When ScWGe2 in P21/m, No. 11 is calculated with DFT (r2SCAN), the E_form is -0.18 eV atom⁻¹.

We ran DFT (r2SCAN) on ThFe in Cmcm, No. 63 and found that its crystal density is 10.48 g cm⁻³, its energy above the convex hull of competing phases is 127 meV per atom, its E_coh is 5.18 eV atom⁻¹ and its electronic density of states at the Fermi level N(E_F) is 0.60 per eV per atom.

We ran r2SCAN+rVV10 on TiF4 in P21/c, No. 14 and found that its total magnetic moment per atom is 0.00 μB per atom.

We ran DFT (r2SCAN) on Sr8Ni4O15 in C2/m, No. 12 and found that its volume per atom is 13.1 Å³ per atom.

We ran hybrid DFT (HSE06) on Ca2FeGeO6 in P21/c, No. 14 and found that its theoretical smallest direct gap is 1.53 eV.

When MgGeO2(OH)2 in P21, No. 4 is calculated with HSE06+D3, the theoretical smallest direct gap is 5.69 eV, the crystal density is 4.38 g cm⁻³ and the energy above the convex hull of competing phases is 34 meV per atom.

We ran r2SCAN+rVV10 on Ag5SbPON in P1 and found that its volume per atom is 16.9 Å³ per atom.

When HfFe4Si2 in Pnnm, No. 58 is calculated with DFT (r2SCAN), the spin-spiral energy gain over the lowest collinear state is 0.0 meV per magnetic atom, the spin-spiral rotation angle per unit length is 0 ° per nm and the deviation from collinearity of the nearest mutually rotated spins in the spin spiral is 0.00 deg.

When LiB2C5N in Pnma, No. 62 is calculated with SCAN, the theoretical smallest direct gap is 0.75 eV.

We ran r2SCAN+rVV10 on MgPdBi2 in Amm2, No. 38 and found that its volume per atom is 23.2 Å³ per atom.

When GdAsO3 in Cm is calculated with hybrid DFT (HSE06), the theoretical smallest direct gap is 4.35 eV.

When K3SrF5 in P21/m, No. 11 is calculated with DFT (r2SCAN), the E_form is -3.33 eV atom⁻¹.

We ran a learned potential, on a structure that the potential relaxed and DFT didn't on HfTaCrB6 in I4/m and found that its volume of the MLFF-optimized structure without DFT optimization is 9.51 Å³ per atom, its energy of formation ΔE_f from a machine-learned interatomic potential at the geometry optimized with that potential rather than DFT is -0.369 eV atom⁻¹ and its machine-learned force field energy above the hull of competing phases (MLFF-optimised geometry, not optimised by DFT) is 353 meV per atom.

When FeIn2Si in P21/m, No. 11 is calculated with DFT (r2SCAN), the E_form is -0.10 eV atom⁻¹.

When Bi3RhZrIr3O14(11-20) in R-3m, No. 166 is calculated with DFT (PBEsol), the surface energy σ is 1.13 J/m^2.

We ran DFT (r2SCAN) on Fe3Ni13 in P-6m2, No. 187 and found that its largest local moment is 3.15 Bohr magnetons, its magnetization is 1.24 T, its magnitude of the spin polarisation of the Fermi-level density of states is 64 % and its energy gain of the FM state over the most stable alternative spin configuration is 35 meV per magnetic atom.

When the (111) surface of Ti4CrFeC4H2 in P4mm is calculated with DFT (PBEsol), the surface energy σ is 1.95 J/m^2.

When ThPt3 in Pm-3m is calculated with DFT (r2SCAN), the crystal density is 18.10 g cm⁻³, the energy above the convex hull of competing phases is 33 meV per atom, the E_coh is 6.87 eV atom⁻¹ and the electronic density of states at the Fermi level N(E_F) is 0.34 per eV per atom.

When Cs4CuGaTe4 in P-42m, No. 111 is calculated with hybrid DFT (HSE06), the theoretical smallest direct gap is 2.36 eV.

When wurtzite MgTe (gap: G0W0, wavelength: 589, thickness: 500) is calculated with r2SCAN+rVV10, the theoretical Kane parameter E_p for the transition across the lowest direct bandgap is 13.57 eV.

When Mg3Ta6O11 in P-3m1, No. 164 is calculated with the learned potential PET-MAD, at its own relaxed structure and not DFT's, the MLIP-relaxed volume is 11.79 Å³ per atom, the MLIP formation energy (MLIP-relaxed structures) is -2.659 eV atom⁻¹ and the ML-potential decomposition energy (negative if stable, all structures relaxed with the same potential) is 34 meV per atom.

When Pb6Se5 in C2/m is calculated with r2SCAN+rVV10, the volume per atom is 29.9 Å³ per atom.

We ran DFT (r2SCAN) on CsPt2Al(112) in I-42d, No. 122 (remark: perhaps lowered by a distortion) and found that its surface energy σ is 0.08 J/m^2.

When Co3RhIrPt in R3 is calculated with DFT (r2SCAN), the total magnetic moment per atom is 1.28 μB per atom.